DFT results

monoclinic ordered Cs$_{0.5}$K$_{0.5}$MnCl$_{3}$ (#15) was studied in r²SCAN+U+rVV10, where its shortest Mn–Cl bond length equals 2.32 Å, its shortest K–Cl bond length equals 3.03 Å and its shortest Cs–Cl bond length equals 3.47 Å. orthorhombic La$_{3}$InGe (#69) was studied in r²SCAN, where its smallest indium–indium separation d$_{min}$ equals 2.88 Å and its shortest La–Ge bond length equals 3.16 Å.